DFT (PBEsol) predicts that Li2O6OsV [R3] (remark: doubtful: it includes the strain energy of another functional's geometry) has a heat of formation of -1.88 eV/atom.
DFT (PBEsol) gives O8Ru3W [C2/m] (under biaxial strain of -4.5% in the (010) plane) a lattice parameter a of 9.053 Å, a unit cell dimension b of 6.113 Å, a c of 4.525 Å, a density ρ of 8.156 g/cm³, a mean nearest-neighbour distance of 1.937 Å and a d_min(O–first shell) of 1.935 Å.